First-principles data

According to the study of doping limits (r2SCAN+rVV10, against HSE06's band edges), CaB₂C₆ (space group Fmm2) has an n-type doping limit below the conduction band minimum of -0.57 eV and a p-type doping limit above the VBM of 0.50 eV.
According to the study of doping limits (r2SCAN, against HSE06's band edges), zincblende boron phosphide (space group F-43m) has an n-type doping limit below the conduction band minimum of -1.006 eV and a p-type doping limit above the VBM of -0.94 eV.
According to the study of doping limits (r2SCAN+rVV10, against HSE06's band edges), SiAs₄Se₈ (space group F-43m) has an n-type doping limit below the conduction band minimum of 0.36 eV and a p-type doping limit above the VBM of -0.07 eV.
According to the study of doping limits (r2SCAN+rVV10, against HSE06's band edges), ZrSnF₆ (space group P2/c) has an n-type doping limit below the conduction band minimum of 1.69 eV, a p-type doping limit above the VBM of 1.38 eV and a max(n-type doping limit below CBM, p-type doping limit above VBM) of 1.69 eV.
At the the study of doping limits (r2SCAN, against HSE06's band edges) level, monazite-type strontium selenate shows an n-type doping limit below the conduction band minimum of 1.01 eV and a p-type doping limit above the VBM of 1.78 eV.
According to the study of doping limits (r2SCAN, against HSE06's band edges), titanium pyroarsenate (TiAs₂O₇) (space group C2/c) has an n-type doping limit below the conduction band minimum of 0.34 eV.
At the the study of doping limits (r2SCAN, against HSE06's band edges) level, In₂SiS (space group I-42d) shows an n-type doping limit below the conduction band minimum of -0.44 eV, a p-type doping limit above the VBM of 0.73 eV and a max(n-type doping limit below CBM, p-type doping limit above VBM) of 0.73 eV.
According to the study of doping limits (r2SCAN+rVV10, against HSE06's band edges), β-Ca₃Al₂N₄ has an n-type doping limit below the conduction band minimum of 0.59 eV and a p-type doping limit above the VBM of 0.26 eV.
At the the study of doping limits (r2SCAN, against HSE06's band edges) level, rock-salt CaTe (space group Fm-3m) shows an n-type doping limit below the conduction band minimum of -1.084 eV and a p-type doping limit above the VBM of -0.53 eV.
At the the study of doping limits (r2SCAN+rVV10, against HSE06's band edges) level, Bi₂Sn₃Te₆ (space group R-3m) shows an n-type doping limit below the conduction band minimum of 0.42 eV and a p-type doping limit above the VBM of -0.19 eV.
According to the study of doping limits (r2SCAN, against HSE06's band edges), FeSi-type osmium monosilicide has an n-type doping limit below the conduction band minimum of 0.36 eV and a p-type doping limit above the VBM of -0.86 eV.
At the the study of doping limits (r2SCAN, against HSE06's band edges) level, Al2SiTe (space group I-42d) shows an n-type doping limit below the conduction band minimum of 0.06 eV, a p-type doping limit above the VBM of 0.49 eV and a lesser of the p-type doping limit above EV and the n-type doping limit below EC of 0.06 eV.
At the the study of doping limits (r2SCAN, against HSE06's band edges) level, ErPaO₄ (space group P4/mmm) shows an n-type doping limit below the conduction band minimum of -0.14 eV and a p-type doping limit above the VBM of 1.46 eV.
At the the study of doping limits (r2SCAN, against HSE06's band edges) level, Ca3Mg2Au2P4 (space group P-3m1) shows an n-type doping limit below the conduction band minimum of 0.059 eV.
According to the study of doping limits (r2SCAN, against HSE06's band edges), Ti₃Sn₂O₁₀ (space group Cmm2) has an n-type doping limit below the conduction band minimum of -0.01 eV and a p-type doping limit above the VBM of 1.51 eV.
At the the study of doping limits (r2SCAN, against HSE06's band edges) level, ZnBeGe₂N₄ (space group I-4) shows an n-type doping limit below the conduction band minimum of 0.71 eV, a p-type doping limit above the VBM of 1.41 eV and a max(n-type doping limit below CBM, p-type doping limit above VBM) of 1.41 eV.
At the the study of doping limits (r2SCAN+rVV10, against HSE06's band edges) level, LiAl₂Te₃I (space group Cm) shows an n-type doping limit below the conduction band minimum of 1.01 eV and a p-type doping limit above the VBM of 0.38 eV.
At the the study of doping limits (r2SCAN+rVV10, against HSE06's band edges) level, Rb₂HgSnTe₄ (space group I-42m) shows an n-type doping limit below the conduction band minimum of -0.436 eV.
According to the study of doping limits (r2SCAN, against HSE06's band edges), aluminum antimonate (AlSbO₄) (space group Cmmm) has an n-type doping limit below the conduction band minimum of 0.26 eV and a p-type doping limit above the VBM of 1.48 eV.
At the the study of doping limits (r2SCAN+rVV10, against HSE06's band edges) level, AgHg₂AlTe₄ (space group I-42m) shows an n-type doping limit below the conduction band minimum of 0.13 eV, a p-type doping limit above the VBM of 0.31 eV and a lesser of the p-type doping limit above EV and the n-type doping limit below EC of 0.13 eV.
At the the study of doping limits (r2SCAN, against HSE06's band edges) level, Ca₂Hf₃O₈ (space group C2/m) shows an n-type doping limit below the conduction band minimum of 0.14 eV and a p-type doping limit above the VBM of 1.76 eV.
According to the study of doping limits (r2SCAN, against HSE06's band edges), palladium pyrophosphate (Pd₂P₂O₇) (space group C2/c) has an n-type doping limit below the conduction band minimum of 0.067 eV and a p-type doping limit above the VBM of 0.12 eV.
According to the study of doping limits (r2SCAN, against HSE06's band edges), Al2SnO5 (space group Cmcm) has an n-type doping limit below the conduction band minimum of 1.67 eV and a p-type doping limit above the VBM of 1.90 eV.
According to the study of doping limits (r2SCAN, against HSE06's band edges), Ga₃PSe₃ (space group Pmn2₁) has an n-type doping limit below the conduction band minimum of 0.37 eV and a p-type doping limit above the VBM of -0.20 eV.
According to the study of doping limits (r2SCAN, against HSE06's band edges), Al4TiO8 (space group C2/m) has an n-type doping limit below the conduction band minimum of 0.05 eV and a p-type doping limit above the VBM of 2.01 eV.
At the the study of doping limits (r2SCAN, against HSE06's band edges) level, SnGe2O6 (space group C2/c) shows an n-type doping limit below the conduction band minimum of -1.05 eV.
At the the study of doping limits (r2SCAN+rVV10, against HSE06's band edges) level, BaGe₂P₂ (space group P4₂mc) shows an n-type doping limit below the conduction band minimum of -0.14 eV and a p-type doping limit above the VBM of -0.09 eV.
According to the study of doping limits (r2SCAN, against HSE06's band edges), ZnSc2Se4 (space group Fd-3m) has an n-type doping limit below the conduction band minimum of -0.76 eV, a p-type doping limit above the VBM of -0.20 eV and a max(n-type doping limit below CBM, p-type doping limit above VBM) of -0.20 eV.
At the the study of doping limits (r2SCAN+rVV10, against HSE06's band edges) level, T2-MgAl₂C₂ shows an n-type doping limit below the conduction band minimum of 0.20 eV and a p-type doping limit above the VBM of -0.13 eV.
At the the study of doping limits (r2SCAN, against HSE06's band edges) level, ilmenite CdSnO3 (space group R-3) shows an n-type doping limit below the conduction band minimum of -1.46 eV and a p-type doping limit above the VBM of 1.79 eV.
According to the study of doping limits (r2SCAN, against HSE06's band edges), Al₂GeS (space group I-42d) has an n-type doping limit below the conduction band minimum of 0.07 eV and a p-type doping limit above the VBM of 0.33 eV.
According to the study of doping limits (r2SCAN, against HSE06's band edges), BiInSeS₂ (space group P2₁/m) has an n-type doping limit below the conduction band minimum of 0.07 eV, a p-type doping limit above the VBM of 0.67 eV and a max(n-type doping limit below CBM, p-type doping limit above VBM) of 0.67 eV.